1. SrEuPBr in R3m: r2SCAN+rVV10 shortest Eu–P distance 2.92 angstrom, shortest Sr–P distance 2.99 angstrom, shortest Eu–Br distance 3.26 angstrom
2. Al2O3 in #13: r2SCAN shortest Al–O distance 1.75 angstrom
3. Cu2NiAl in #59: r2SCAN shortest Ni–Al distance 2.49 angstrom, Cu–Cu nearest-neighbor distance 2.50 angstrom
4. Gd2Co3Ge5 in C2/c: r2SCAN shortest Co–Ge distance 2.32 angstrom, shortest Gd–Ge distance 2.89 angstrom
5. Ce2YNi2Si2 in #166: r2SCAN shortest Ni–Si distance 2.37 angstrom, Ce–Ce nearest-neighbor distance 2.87 angstrom, shortest Y–Si distance 3.04 angstrom
6. La2AuSn8 in #123: r2SCAN shortest Au–Sn distance 2.93 angstrom, shortest La–Sn distance 3.33 angstrom
7. Ti3FePd2Al3 in #189: r2SCAN shortest Ti–Fe distance 2.39 angstrom, shortest Pd–Al distance 2.70 angstrom
8. Nb2V3Ga in #166: r2SCAN V–V nearest-neighbor distance 2.45 angstrom, shortest V–Ga distance 2.59 angstrom, shortest Nb–Ga distance 2.88 angstrom
9. Ba6RhAu2 in #14: r2SCAN shortest Ba–Rh distance 2.96 angstrom, shortest Ba–Au distance 3.33 angstrom
10. BaPd4Sn12 in #204: r2SCAN shortest Pd–Sn distance 2.69 angstrom, shortest Ba–Sn distance 3.64 angstrom
11. BaCd2CoF8 in P2/m: r2SCAN+U shortest Co–F distance 2.06 angstrom, shortest Cd–F distance 2.20 angstrom, shortest Ba–F distance 2.57 angstrom
12. V5CrFe4 in #123: r2SCAN shortest V–Fe distance 2.53 angstrom, shortest V–Cr distance 2.56 angstrom
13. Th7Te12 in #174: r2SCAN+rVV10 shortest Th–Te distance 3.13 angstrom
14. CoAmO3 in C2/m: r2SCAN+U shortest Co–O distance 1.88 angstrom, shortest Am–O distance 2.36 angstrom
15. BiIn2SnTe4 in #10: r2SCAN+rVV10 shortest In–Te distance 3.15 angstrom, shortest Sn–Te distance 3.15 angstrom, shortest Bi–Te distance 3.16 angstrom
16. Ag(HF2)F2 in #63: r2SCAN+rVV10 shortest H–F distance 1.14 angstrom, shortest Ag–F distance 1.89 angstrom
17. Mn3Sn in #59: r2SCAN Mn–Mn nearest-neighbor distance 2.73 angstrom, shortest Mn–Sn distance 2.80 angstrom
18. LiPbNpCl6 in #163: r2SCAN+rVV10 shortest Li–Cl distance 2.57 angstrom, shortest Np–Cl distance 2.74 angstrom, shortest Pb–Cl distance 2.89 angstrom
19. Rb2KRhH6 in #225: r2SCAN shortest Rh–H distance 1.67 angstrom, shortest K–H distance 2.61 angstrom, shortest Rb–H distance 3.06 angstrom
20. YTi2Pt2 in #139: r2SCAN shortest Ti–Pt distance 2.54 angstrom, shortest Y–Pt distance 3.33 angstrom
21. Ba2CrO3F in #129: r2SCAN+U shortest Cr–O distance 1.90 angstrom, shortest Cr–F distance 2.48 angstrom, shortest Ba–O distance 2.63 angstrom
22. BaPtZnGe2 in #119: r2SCAN shortest Pt–Ge distance 2.56 angstrom, shortest Zn–Ge distance 2.56 angstrom, shortest Ba–Ge distance 3.45 angstrom
23. CaAgP3O9 in P-1: r2SCAN shortest P–O distance 1.48 angstrom, shortest Ca–O distance 2.35 angstrom, shortest Ag–O distance 2.38 angstrom
24. V6WSi in Pm-3: r2SCAN V–V nearest-neighbor distance 2.37 angstrom, shortest V–Si distance 2.66 angstrom, shortest V–W distance 2.66 angstrom
25. CdAl4S7 in Pmn21: r2SCAN+rVV10 shortest Al–S distance 2.18 angstrom, shortest Cd–S distance 2.44 angstrom
26. La2ScGa2 in C2/m: r2SCAN Ga–Ga nearest-neighbor distance 2.59 angstrom, shortest Sc–Ga distance 2.79 angstrom, shortest La–Ga distance 3.25 angstrom
27. C4H8N2O5 in #62: r2SCAN+rVV10 shortest H–O distance 0.97 angstrom, shortest H–N distance 1.04 angstrom, shortest C–H distance 1.09 angstrom, shortest C–O distance 1.22 angstrom
28. C28H18Br4CoF2N2O2 in C2: r2SCAN+rVV10 shortest Co–O distance 1.93 angstrom
29. C24H44Cu2O10 in #2: r2SCAN+rVV10 shortest H–C distance 1.09 angstrom, shortest C–O distance 1.26 angstrom, C–C nearest-neighbor distance 1.51 angstrom, shortest Cu–O distance 1.96 angstrom
30. PuS2Cl2 in #12: r2SCAN+rVV10 S–S nearest-neighbor distance 2.04 angstrom, shortest Pu–Cl distance 2.70 angstrom
31. HfNi2Zn in #225: r2SCAN shortest Hf–Ni distance 2.60 angstrom, shortest Ni–Zn distance 2.60 angstrom
32. Fe5NiAl6 in Cmmm: r2SCAN shortest Fe–Al distance 2.52 angstrom, shortest Ni–Al distance 2.52 angstrom